First-principles data

formula & space group & case & theory & volume [Å³ per atom] \\
\hline
YSbTe$_4$ & #187 & under 3 GPa pressure & PBE & 31.2 \\